Calculated properties

| Crystal | Symmetry | Case | Method | Remark | Result |
|---|---|---|---|---|---|
| InMnVF6 | #149 | (11-20) facet, 5.5 Å thick film | DFT (r2SCAN) | - | CBM depth below vacuum 3.38 eV |
| Ca3Pt4Ga4 | #121 | neutral V_Ca defect (site 1 of 2), pure-element reservoirs, 33-atom supercell | DFT (PBEsol) | - | formation enthalpy 2.65 eV |
| CeAgSi2 | #63 | (0 0 1) facet, 4.1 Å thick film | DFT (r2SCAN) | - | net magnetic moment μ 0.24 μB per atom |
| PuPd2Si2 | #139 | - | DFT (PBEsol) | not the ground state | formation energy from the elements -0.83 eV atom⁻¹ |
| titanium diselenide | #166 | - | DFT (r2SCAN) | - | electronic density of states near the Fermi level (within about 0.2 eV) 0.215 states/eV per atom; Fermi velocity averaged over the Fermi surface 3.549 10⁵ m/s |
| K2SnI6 | P21/c | - | PBEsol+D3(BJ) | doubtful: it includes the strain energy of another functional's geometry | formation energy from the elements -1.25 eV atom⁻¹ |
| Y8P4Se3 | #12 | neutral V_P defect (site 3 of 3), calculated in a cell of 30 atoms | DFT (r2SCAN) | - | electronic density of states near the Fermi level (within about 0.4 eV) 0.402 states/eV per atom |
| BaLa2Se3 | #164 | neutral Ba_La defect, calculated in a cell of 24 atoms | WC | - | electronic density of states near the Fermi level (within about 0.4 eV) 0.404 states/eV per atom |